Compound & Space group & System & experimental value & Theory & Remark & Result \\
\hline
cubic perovskite calcium metastannate & - & treated as non-magnetic & - & r²SCAN & - & formation energy -2.33 eV per atom \\
rhombohedral In$_2$HgSe$_2$ & R$\bar{3}$m & - & - & HSE & - & calculated band gap 1.04 eV \\
GeSi31O64 & C2 & - & - & r²SCAN & - & net magnetic moment 0.00 μB per atom \\
orthorhombic tin monotelluride (SnTe) & Pnma & - & SnTe (Fm-3m): band gap 0.18 eV; SnTe (NaCl type, Fm-3m): band gap 0.3 eV & HSE & - & calculated least direct gap 0.73 eV; calculated band gap with spin-orbit coupling 0.17 eV \\
orthorhombic BeY$_2$CaO$_5$ & Pnma & - & - & DD-r²SCANH with spin-orbit coupling & - & excess of the least direct gap over the band gap by DD-r2SCANH 0.00 eV \\
Ba3Ru2O7 & I4/mmm & - & - & r²SCAN+U & - & shear modulus 56 GPa; Young's modulus 147 GPa \\
tetragonal PdCaF$_4$ & I4/mcm & - & - & HSE & - & calculated least direct gap 3.44 eV \\
orthorhombic Sn$_5$Cu$_6$Dy$_3$ & Immm & (011) surface & - & r²SCAN+rVV10 & - & work function 4.29 eV \\
grattarolaite (Fe$_3$O$_7$P) & - & - & - & r²SCAN+U (on a learned potential's structures, which DFT didn't relax again where its forces were small, with any size correction from that potential's own relaxations) & - & migration barrier for interstitial Cu along the easiest path 0.444 eV \\
triclinic Ga$_3$Ca$_3$N$_5$ & P$\bar{1}$ & (10$\bar{1}$) surface & - & r²SCAN & - & ionization potential 3.50 eV \\
cubic dicalcium stannate (Ca$_2$SnO$_4$) & Fd$\bar{3}$m & - & - & a search for surface states (r²SCAN) & - & calculated semilocal surface band gap 1.80 eV \\
CeSiO & R-3m & (10-14) surface & - & r²SCAN & on (10−14), N next to Ce, H to O & energy of NH3's fragments side by side in r2SCAN -0.26 eV \\
AgHg2InS4 & Cm & Cr on In's site & - & the study of a defect (r²SCAN+rVV10, along one configuration coordinate) & - & width of the defect's emission band at half its height, at 300 K 0.26 eV; defect's Huang-Rhys factor 8.8 \\
orthorhombic Cd$_2$MgO$_3$ & Cmc2$_1$ & - & - & HSE & or more & least vertical distance from the electrons' band to the next, near its edge, in HSE06 3 eV \\
monoclinic In$_3$LaS$_6$ & P2$_1$/m & - & - & an optimally tuned hybrid with spin-orbit coupling & - & calculated band gap 2.16 eV \\
rhombohedral SnZr$_{15}$Y$_{16}$O$_{56}$ & R$\bar{3}$m & - & - & r²SCAN & - & net magnetic moment 0.00 μB per atom \\
Ti10O13 & C2/m & - & - & r²SCAN, for its lowest face & - & surface energy 1.02 J/m²; work function 2.30 eV \\
rhombohedral GaCa & R$\bar{3}$m & - & - & r²SCAN & - & volume 29.5 Å³ per atom \\
orthorhombic SnNi$_2$Gd & Pmma & - & - & r²SCAN & the magnetic order is undecided & net magnetic moment 1.79 μB per atom \\
tetragonal BiSn$_2$Ga & I$\bar{4}$2d & (001) surface & - & r²SCAN & on the Sn side of (001), next to Sn & barrier to splitting gaseous H2 in r2SCAN 0.89 eV; energy of H2's fragments side by side in r2SCAN -0.33 eV; transition-state energy for splitting H2 in r2SCAN 0.89 eV \\
Sr2Bi2S5 & P-3m1 & - & - & HSE & - & calculated least direct gap 1.98 eV; calculated band gap with spin-orbit coupling 1.39 eV \\
orthorhombic Sr$_3$As$_4$ & Fdd2 & - & - & r²SCAN+rVV10 & - & net magnetic moment 0.00 μB per atom \\
hexagonal Zr$_2$ScN & P6$_3$/mmc & - & - & r²SCAN & - & formation energy -0.96 eV per atom \\
triclinic silver tungsten oxide (Ag$_2$WO$_4$) & P$\bar{1}$ & - & Ag2WO4 (β): optical gap 2.93 eV (powder, UV-vis diffuse reflectance) & HSE & - & calculated band gap 2.99 eV \\
monoclinic MgBiCsSe$_3$ & P2$_1$/m & - & - & r²SCANh & - & net magnetic moment 0.00 μB per atom \\
orthorhombic FeNa$_2$Cl$_4$ & Pbam & - & - & a search for hops corrected by DFT (r²SCAN+U+rVV10 and a learned potential, which alone relaxed some or all structures) & here with no correction for the supercell's size & migration barrier for Cl by vacancies in all three directions 0.817 eV \\
orthorhombic PaSr$_2$O$_4$ & Pbam & - & - & r²SCAN+rVV10 & - & volume 16.4 Å³ per atom \\
rocksalt barium monoselenide & - & - & - & the study of doping limits (r²SCAN+rVV10, against HSE06's band edges) & - & n-type doping limit below the conduction-band bottom -1.53 eV; p-type doping limit above the valence-band top -0.43 eV \\
tetragonal Co$_4$La$_3$B$_4$N$_3$ & I4/mmm & - & - & r²SCAN & - & bulk modulus 184 GPa \\
tetragonal In$_2$TeS$_4$ & I4/m & - & - & r²SCAN & - & volume 26.7 Å³ per atom \\
trigonal ZrY$_2$N$_3$ & P$\bar{3}$m1 & face: (0 0 1) & - & GGA-PBEsol & - & share of the equilibrium shape on {001} 0.0 % \\
monoclinic In$_2$Ag$_2$Te$_3$S & C2 & (001) surface & - & r²SCAN+rVV10 & - & surface energy 0.43 J/m² \\